Simulation summary

SrCa3Pd4Cu2Ge6 in Cm, #8
functional: rev-vdW-DF2
remark: doubtful: it includes the strain energy of another functional's geometry
mixing energy relative to Ca2Pd2CuGe3 and Sr2Pd2CuGe3 in the Amm2 structure: 2.503 meV/atom